DFT results

* Ir3FeRu (C2/m), (001) surface plane, 10.2 Å thin film: r2SCAN (remark: doubtful) work function 5.27 eV
* Ni3PtO6 (R3), neutral platinum on the nickel site (site 2 of 3), 40-site supercell: r2SCAN+rVV10 net spin moment of the cell 4 μB, largest spin moment on one atom 1.634 μB
* Pd3Co5 (P3m1), (11-20) surface plane, 3.9 Å thin film: HISS (remark: doubtful: the run may have ended in a false, metastable or unconverged electronic or spin state) density of states within about 0.2 eV of the Fermi level 0.206 states/eV per atom, spin polarisation near the Fermi level 30.19 %, largest spin moment on one atom 2.340 μB
* InSn2SbSe5 (Cmc2_1), atomically thin sheet, 2 layers thick: HSE12s theoretical smallest direct gap 1.367 eV
* ordered SnSi1.5Ge1.5C (C2), tin-site antimony, 1-in-6 replacement: r2SCAN substitution energy 0.64 eV
* ordered AlP0.2Sb0.2As0.6 (Cm): SCAN (remark: doubtful: it includes the strain energy of another functional's geometry) energy of mixing from Al5PAs4 and Al5PSb4 in the Imm2 structure 15.54 meV/atom
* NiCo4Fe (P3m1), (11-20) surface plane, 3.7 Å thin film: r2SCAN (remark: doubtful: the cells may differ in a second way, such as a distortion that only some of them made, so their differences needn't come from the stated change) surface energy 2.45 J/m2
* LiBr (P42/mnm), Te substituting for Br, 1 in 16: LAK (remark: doubtful: it includes the strain energy of another functional's geometry) substitution energy 3.22 eV
* MgBe2Se3 (Cc), (010) surface, 17.3 Å film: HSE06 ionization potential 6.37 eV
* Co2CuSi2 (P4/mbm), Sn substituting for Si, 1 in 12: PBEsol density of states within about 0.4 eV of the Fermi level 0.362 states/eV per atom
* 4H-zinc(II) sulfide, zinc-site rhenium (site 2 of 2), 1-in-16 replacement: DSH (remark: doubtful) net spin moment of the cell 0.500 μB, largest spin moment on one atom 0.383 μB
* ZrCaP (P4/nmm): PBEsol lowest optical phonon at the zone centre (negative if imaginary) 143.8 cm⁻¹